1. gaseous Zn(acac), name: (acetylacetonato)zinc: binary-encounter-Bethe (BEB) theory on Hartree-Fock orbitals with an ωB97M-V threshold (remark: this method missed its lab check) maximum total electron ionization cross section σ_max 16.0 Å²
2. singly coordinated O bonded to one Hf near the a-HfO2/monolayer WS2 interface, 1.4 Å into the amorphous HfO2 from interface 1, total charge 0, reaction: O-H → bare O + H on a nearby anion: HISS + transition-state theory with a kT/h prefactor (remark: one path at one site in one model; not checked against measurements) order of magnitude, log10(k/s⁻¹), of the forward rate with zero-point vibrational energy correction at 125 °C 3.0, order of magnitude, log10(k/s⁻¹), of the forward rate with zero-point vibrational energy correction at 400 °C 7.3